DFT results

- HfCrCN [R3m], in the HfWCN lattice: SCAN net spin moment 0.7 μB per atom
- Li2SrSnS4 [I-42m], at a pressure of 1 GPa: HSE06@PBE calculated minimum vertical band gap 3.568 eV [experiment: Li2SrSnS4 (tetragonal, I-42m) at ambient pressure: band gap 3.1 eV]
- MgCoBO4 [Ccc2]: PBE+U unit-cell edge length a 8.201 Å, unit-cell edge length b 14.64 Å, cell length c 5.433 Å
- defect pyrochlore CsW2O6, ε_biax = +2% in the (001) plane, all other strains zero: PET-OMat-S (machine-learned potential) E(ε) − E(0) 10.67 meV atom⁻¹, ⟨σ_∥⟩ (tension positive) 5.069 GPa